Simulation summary

Crystal  Space group  Case  Method  Remark  Formation energy [eV atom⁻¹]  measured
Cd6In6MgZn3  P1  -  PET-OMat-S (machine-learned potential)  -  0.03  -
HfZr5  P6/mmm  -  GGA-PBEsol  -  -0.02  -
As3In4P  Cm  -  r2SCAN+D3(BJ)  doubtful: it includes the strain energy of another functional's geometry  -0.37  -
Bi2InSbSe3Te3  Cm  sheet, 1L nanosheet  PET-OMat-S+D3(BJ) (machine-learned potential)  -  -0.21  -
TiNbB2  Pmn21  -  GGA-PBEsol  doubtful: it includes the strain energy of another functional's geometry  -0.85  -
AsW  P63mc  -  PET-OMAD-S (machine-learned potential)  -  0.36  -
Rh2O3(II)-type gallium(III) oxide  -  -  PBE+D3(BJ)  doubtful: it includes the strain energy of another functional's geometry  -1.85  Ga2O3 (monoclinic, C2/m): formation enthalpy -1089.1 kJ/mol (298 K)
C3Fe8SnTi4  Pm-3m  -  PET-OMat-S (machine-learned potential)  -  0.39  -